First-principles data

1. PbIn (R-3m): MACE-MPA-0 (machine-learned potential) atomic volume 29.8 Å3/atom
2. TaNb7C8 (Fmm2): MACE-MPA-0 (machine-learned potential) lowest zone-center optical phonon frequency (negative if imaginary) 92.05 1/cm
3. CoPdPt (P3m1): PBE theoretical density 14.05 g/cc, nearest-neighbor distance averaged over all atoms 2.621 angstrom, a-axis length 2.730 angstrom, lattice parameter c 6.600 angstrom, mean bond length between the Pt site and its 12 nearest neighbours 2.741 angstrom
4. Mo₂Ru₃ (R3̄m, rhombohedral), (101̄0)-plane biaxial strain: -2%: PBE a-axis length 2.771 angstrom, lattice parameter c 32.98 angstrom, theoretical density 11.47 g/cc, nearest-neighbor distance averaged over all atoms 2.691 angstrom, smallest first-neighbour distance of ruthenium 2.691 angstrom, longest Ru–X distance (X = first-shell neighbor) 2.771 angstrom
5. ordered Ga₀.₇₅Al₀.₂₅N (P3m1, trigonal): GLLB-SC harmonic average of the effective mass of holes over crystal directions 0.542 m_e
6. TiHfO4 (Cmmm), +1.6% biaxial strain in the (001) plane: GW (G0W0@PBE) calculated min. direct gap 3.846 eV
7. Sr₂HfRuO₆ (C2/m, monoclinic), (100)-plane biaxial strain: +0.5%: PBEsol DOS near E_F (about ±0.2 eV) 0.270 states/eV per atom, spin polarization around the Fermi energy -93.48 %, largest local spin magnetic moment μ_spin 1.382 μ_B, strain energy E_s 0.705 meV/atom, average in-plane stress (σ_xx + σ_yy)/2 (tensile > 0) 2.074 GPa
8. MoSeTe (R3m, rhombohedral): PW91 calculated electronic band gap 0.56 eV
9. Pb₃Cd₂Se₅ (C2/m, monoclinic), (001)-plane biaxial strain: -1%: HSE06@PBE calculated min. direct gap 1.481 eV
10. BaCdAsF (P4/nmm, tetragonal), fixed BaCdPF cell: HSE06@PBE calculated electronic band gap 1.72 eV
11. TaNb₅N₆ (R32, rhombohedral), at 3 GPa: r2SCAN DOS near E_F (about ±0.4 eV) 0.090 states/eV per atom
12. ZrSnO₄ (P3̄m1, trigonal), (0001)-plane biaxial strain: +0.75%: LDA atomic volume 13.2 Å3/atom
13. ordered ZnS₀.₂₅Se₀.₇₅ (P4/mmm, tetragonal): PBEsol DOS near E_F (about ±0.2 eV) 0.301 states/eV per atom
14. hcp Y (P63/mmc), at 3 GPa: r2SCAN DOS near E_F (about ±0.2 eV) 1.768 states/eV per atom
15. SbFeO₃ (R3m, rhombohedral), under uniaxial strain of -0.75% in the [0001] direction: r2SCAN+rVV10 magnetization M 0.00 Bohr magnetons per atom
16. InGaAl2O6 (R3), -1% uniaxial strain along [0001]: r2SCAN+D3(BJ) atomic volume 9.6 Å3/atom
17. FeCoNi₂B₂ (Fmm2, orthorhombic), under uniaxial strain of -2.4% in the [010] direction: PBEsol atomic volume 8.4 Å3/atom
18. ScTaO4 (Pmn21): PBEsol (remark: doubtful) harmonic average of the effective mass of holes over crystal directions 4.076 m_e
19. ordered Cd₀.₄Mg₀.₆S₀.₆Se₀.₄ (R3m, rhombohedral): LDA harmonic average of the effective mass of holes over crystal directions 0.455 m_e
20. CuCrHfSe₄ (P2/m, monoclinic), under uniaxial strain of -1% in the [001] direction: HSE06 largest local spin magnetic moment μ_spin 3.113 μ_B
21. ZrSSe, two-dimensional structure: PBEsol (remark: doubtful) electron affinity χ 5.20 eV
22. Ni₄AgCuSn₂ (P4/mmm, tetragonal), -3% (100) biaxial strain, out-of-plane dimension fixed: SevenNet-l3i5 (machine-learned potential) strain energy E_s 26.68 meV/atom, average in-plane stress (σ_xx + σ_yy)/2 (tensile > 0) -10.96 GPa
23. TiNb₂N₃ (I4/mmm, tetragonal): PBEsol calculated electronic band gap 0.00 eV
24. LaCo₂GeSi (I4mm, tetragonal), (110)-plane biaxial strain: -2.25%: SCAN DOS near E_F (about ±0.2 eV) 0.710 states/eV per atom
25. Na5LiS6 (Amm2), +1.6% biaxial strain in the (010) plane: WC calculated electronic band gap 0.46 eV
26. SnGe3 (R3m), +2% uniaxial strain along [0001]: PET-MAD-S 1.6 (machine-learned potential) atomic volume 26.4 Å3/atom
27. NaVSe₂ (R3̄m, rhombohedral): PBEsol atomic volume 20.2 Å3/atom
28. ordered Sn₀.₅Si₀.₅O₂ (Cmmm, orthorhombic), (001)-plane biaxial strain: +1%: rigid-ion Morse (force field) lowest zone-center optical phonon frequency (negative if imaginary) -209.9 1/cm
29. HfO2, sheet: PBEsol effective mass of electrons 1.45 m_e
30. Cs2PdI6 (I4/mmm): HSE06@PBE calculated min. direct gap 1.493 eV
31. Ti₂TaAl₃ (Pmmm, orthorhombic), (100)-plane biaxial strain: +3%: PBEsol longest Ta–X distance (X = first-shell neighbor) 2.888 angstrom, perpendicular strain ε_⊥ along the (100) normal -1.445 %
32. Sb₂RuFeO₆ (C2/m, monoclinic): LDA (VWN) DOS near E_F (about ±0.2 eV) 0.765 states/eV per atom, spin polarization around the Fermi energy -30.72 %, largest local spin magnetic moment μ_spin 3.054 μ_B